DFT results

At the r2SCAN+SOC level, Sc3Ru3ZnGa8 (R3m) (close pair) shows a density of states within about 0.4 eV of the Fermi level of 0.359 states/eV per atom.
At the DFT (r2SCAN) level, Si<sub>C</sub> (site 2 of 4) in Mo<sub>5</sub>W<sub>2</sub>C<sub>7</sub> (P-6m2) (Si doping level: 4.76%) shows a density of states within about 0.4 eV of the Fermi level of 0.218 states/eV per atom.
According to r2SCAN+rVV10, Cu<sub>2</sub>MgCa<sub>2</sub> (P-3m1) has a density of states within about 0.4 eV of the Fermi level of 0.635 states/eV per atom.
At the hybrid DFT (HSE06) level, Si<sub>Al</sub> in Al<sub>2</sub>Mn (Fddd) (Si doping level: 6.25%) (remark: doubtful: the cells may differ in a second way, such as a distortion that only some of them made, so their differences needn't come from the stated change) shows a density of states within about 0.4 eV of the Fermi level of 0.453 states/eV per atom, a spin polarisation near the Fermi level of -31.14 %, a net spin moment of the cell of 28.55 μB and a largest spin moment on one atom of 3.989 μB.